Calculated properties

crystal & case & method & remark & log10 of the equilibrium fractional coverage by the intact molecule, ignoring reactions (250 °C) \\
\hline
a-SiO2 with a surface OH coverage of 4.1 per nm² & H2 adsorbed on a full inhibitor layer of acetic acid (bound by AcOH + OH* → C2H3O2* + H2O; 3.4 per nm²), 10 Pa gas pressure, 1.45 nm² cell & transition-state theory on ωB97M-V//r2SCAN+rVV10 & r2SCAN+rVV10 missed its lab check on layers' densities and losses; one patch of a glass that a learned potential made; the slab has a lower form & -7.4 \\